First-principles data

SiSn (P3m1, #156) by GGA-PBE -> density of states within about 0.2 eV of the Fermi energy 0.172 states/eV per atom